Calculated properties

Q: What does r2SCAN give for an O atom (neighbours In at 2.03 Å (which has 5 O), In at 2.07 Å (6 O), In at 2.14 Å (6 O); 3.11 Å from the defect) at an O vacancy holding one H (charge +1; as H on metal; the missing O was bonded to 3 In and 1 Zn; nearest metals In at 2.0 Å, In at 2.3 Å, In at 2.5 Å, Zn at 2.6 Å and Zn at 2.6 Å) in indium zinc oxide (amorphous, 1 In per 1 Zn) (remark: such values missed their lab check; a learned potential made the glass)?
A: The quadrupole coupling C_Q of ¹⁷O is 5.33 MHz and the field-gradient asymmetry η is 0.55.

Q: What does HSE06 on r2SCAN geometries give for an O atom (bonded to 2 In and 1 Ga at 1.80 to 2.08 Å) in indium gallium oxide (amorphous, 2 In per 1 Ga) (defect-free, quenched sample 1) (remark: such values missed their lab check; a learned potential made the glass)?
A: The quadrupole coupling C_Q of ¹⁷O is 4.83 MHz.

Q: What does HSE06 on r2SCAN geometries give for an O atom (bonded to 1 In, 1 Ga and 1 Zn; 3.81 Å from the defect) at an O vacancy holding one H (charge -1; as H on metal; the missing O was bonded to 2 In and 1 Zn; nearest metals In at 1.8 Å, In at 1.8 Å, Zn at 2.0 Å, Ga at 3.0 Å and Ga at 3.4 Å) in amorphous InGaZnO4 generated with a cooling rate of 3 K/ps (remark: such values missed their lab check; a learned potential made the glass; metals trap two of the electrons, and in HSE06 such forms are almost never as stable as charge +1)?
A: The quadrupole coupling C_Q of ¹⁷O is 3.92 MHz.

Q: What does r2SCAN give for an O atom (bonded to 3 In and 1 Zn at 2.03 to 2.24 Å) in indium zinc oxide (amorphous, 2 In per 1 Zn) (defect-free, quenched sample 2) (remark: such values missed their lab check; a learned potential made the glass)?
A: The quadrupole coupling C_Q of ¹⁷O is -1.88 MHz and the field-gradient asymmetry η is 0.76.

Task: estimate the HSE06 on r2SCAN geometries result for an O atom (bonded to 1 Ga and 3 Zn at 1.93 to 2.05 Å) in amorphous mixed oxide of indium, gallium and zinc in the atomic proportions 1:3:6 (defect-free, quenched sample 3) (remark: such values missed their lab check; a learned potential made the glass).
Answer: quadrupole coupling C_Q of ¹⁷O 2.68 MHz

Q: What does LAK on r2SCAN geometries give for an O atom (bonded to 1 In, 1 Ga and 2 Zn; to 1 Ga and 2 Zn without the defect; 2.69 Å from the defect) at interstitial H (charge -1; as a hydroxyl; nearest metals Zn at 2.3 Å, Ga at 2.3 Å, Zn at 2.6 Å, Zn at 2.7 Å and In at 2.7 Å) in amorphous In-Ga-Zn oxide (In:Ga:Zn = 4:2:3) (remark: such values missed their lab check; a learned potential made the glass; metals trap two of the electrons, and in HSE06 such forms are almost never as stable as charge +1)?
A: The quadrupole coupling C_Q of ¹⁷O is 2.32 MHz.

Q: What does LAK on r2SCAN geometries give for an O atom (bonded to 2 In and 2 Ga at 1.93 to 2.18 Å) in amorphous mixed oxide of indium, gallium and zinc in the atomic proportions 4:1:1 (defect-free, quenched sample 3) (remark: such values missed their lab check; a learned potential made the glass)?
A: The quadrupole coupling C_Q of ¹⁷O is -3.22 MHz.

Q: What does r2SCAN give for an O atom (bonded to 1 In, 2 Ga and 1 Zn at 1.88 to 2.37 Å) in amorphous mixed oxide of indium, gallium and zinc in the atomic proportions 1:3:2 (defect-free, quenched sample 5) (remark: such values missed their lab check; a learned potential made the glass)?
A: The quadrupole coupling C_Q of ¹⁷O is 3.83 MHz and the field-gradient asymmetry η is 0.47.